First-principles data

formula & case & theory & remark & result \\
\hline
Ru(10-10) with 1.1×10¹⁴ cm⁻² O adsorbed on the terrace & etch step *RuO2 + *O → RuO3(g) (the Ru is an adatom, and takes O from the terrace), in-plane supercell area: 0.92 nm2 & r²SCAN+rVV10 & not checked against measurements; its electronic state is in doubt; r2SCAN+rVV10's magnetism here may be an artefact & ΔEr for forming the separated products 7.58 eV; energy change of the surface reaction up to the adsorbed products, without desorption 0.64 eV; reaction energy of the product desorption step 6.93 eV \\
α-cristobalite SiO2(101) surface with 4.9 OCH3 groups per nm² & etch step (*O)3Si(OCH3) + HF(g) + HF(g) → (*O)2SiF(OCH3) + *OH + HF(g) (HF breaking the Si-O back bond, with a second HF as the proton's relay), lateral cell size: 1.63 nm² & r²SCAN+rVV10 & - & calculated band gap of the thin slab before the reaction step, including surface states 6.24 eV; calculated band gap of the thin slab at the transition state, including surface states 6.16 eV; calculated Eg (thin slab with surface states, after the step, any gaseous product desorbed) 6.16 eV \\
SiO2 on Si3N4 & Si atom (bonded to 1 O at 1.71 Å, 3 N at 1.75 to 1.81 Å and 1 Se at 2.44 Å; bonded to the added Se; 2.0 Å into the amorphous Si3N4 from the interface) at an N dangling bond (backed by two Si) with Se in place of the N (charge -2; 3.7 Å into the amorphous Si3N4 from the interface) in a stack & PBEsol ΔSCF on HSE06 geometries & atoms' shifts narrowly missed their lab check; one small model of the interface; atoms move off their sites; the frozen core made Si's shifts 12% too large in test molecules & Si 2p CLS vs. mean BE inside defect-free a-Si3N4 -1.47 eV; silicon 2p chemical shift excluding final-state screening, referred to the average photoemission line inside the amorphous Si3N4 film without the defect -1.41 eV; Si 2p binding energy shift arising from final-state effects, relative to the average line inside the amorphous Si3N4 in the absence of the defect -0.06 eV \\
clean (110) facet of RuO2 & ordered monolayer of C6H6O (R-OH → RO* + H*, R = phenyl, H* on a surface anion), 3.4 × 10¹⁴ molecules/cm², 2 per cell & rev-vdW-DF2 & not checked against measurements; r2SCAN+rVV10's magnetism here may be an artefact & work function of the bare surface 5.68 eV \\